compound & symmetry & method & remark & ΔH_f [eV atom⁻¹] \\
\hline
MoCo4Al3 & P4/mmm & vdW-DF-cx & doubtful: it includes the strain energy of another functional's geometry & -0.40 \\
RbTlHgS2 & P2/c & HSE & - & -0.61 \\
SrNiSnGe2 & I4mm & r²SCAN & - & -0.42 \\
zinc hexafluorotitanate & Fm-3m & r²SCAN & - & -3.28 \\
CdRuNiPb & F-43m & r²SCAN-L & - & 0.32 \\
Ba2Ag2SeTeF2 & P4mm & PBEsol+D3(BJ) & - & -2.06 \\
TiVI6 & P-31m & rVV10 & not the ground state & -1.03 \\
Zr2AuZn & Pmm2 & GGA-PBEsol & - & -0.39 \\